Calculations on the neutral Al vacancy (site 3 of 3) in InGa₂Al₃N₆ in P3m1 (pure-element reservoirs, 36-atom supercell) with PET-OMat-S (machine-learned potential) yield a formation enthalpy of 8.7 eV. Calculations on LaY₅Nb₂O₁₄ in C2/m with r2SCAN meta-GGA yield a formation energy per atom of -3.7 eV atom⁻¹. With DFT (PBEsol), we obtain for the TaRe₂ (1 1 0) surface in I4/mmm (slab thickness = 11.1 Å) a surface energy per unit area of 3.0 J/m2. With PET-MAD-S 1.6 (machine-learned potential), we obtain for a two-dimensional structure of ordered Hf₀.₅Zr₀.₅TaSe₄ a mixing energy relative to isostructural HfTaSe₄ and ZrTaSe₄ sheets of -0.514 meV atom⁻¹.